Computed values

compound, space group, functional, E_f [eV per atom]
BaCo₄N₂, #2, r2SCAN, -0.07
Ba₃CS, #2, r2SCAN, -0.99